DFT results

The point defect V$_{Ag}^{×}$ in FeAgCuO$_{4}$ [Imma] (28-atom supercell, referenced to the pure elements) was studied in PBEsol, where its E$_{form}$ equals 0.7 eV. Within SevenNet-0+D3(BJ) (machine-learned potential), the point defect Ce$_{Ti}$ in rutile titanium dioxide (site fraction 1/8) is found to have a substitutional energy of -0.2 eV. Within PBEsol, the (11$\bar{2}$0) face of Zr$_{4}$SnPN$_{2}$ [P$\bar{6}$m2] (5.0 Å thick layer) is found to have a DOS near E$_{F}$ (about ±0.2 eV) of 0.525 states/eV per atom. Ag$_{4}$Au$_{4}$Sn [Imm2] was studied in r2SCAN, where its theoretical density equals 13.69 g/cm^3, its average nearest-neighbor distance equals 2.898 Å, its lattice parameter a equals 4.110 Å, its length of lattice vector b equals 8.847 Å, its lattice constant c equals 8.924 Å and its avg. distance from Au to its 12 NNs equals 2.940 Å. The point defect As$_{Bi}$ in tetragonal scheelite bismuth vanadate (site fraction 1/4) was studied in optB88-vdW (remark: doubtful: it includes the strain energy of another functional's geometry), where its substitutional energy equals 1.9 eV. Within vdW-DF3-opt2, Zn$_{3}$GeTe$_{2}$F$_{6}$ [C2] is found to have a ΔE$_{f}$ of -1.7 eV atom⁻¹. Within r2SCAN, the point defect Cl$_{Se}$ in Al$_{2}$Se$_{2}$Te [I4$_{1}$md] (site fraction 1/16) is found to have a theoretical width of the largest electronic gap close to E$_{F}$ of 2.062 eV and a theoretical energy gap between occupied and unoccupied states of 0.000 eV. Within HISS+SOC, the (110) face of TiIrZnGa [F$\bar{4}$3m] (12.9 Å thick layer) is found to have a workfunction of 4.5 eV.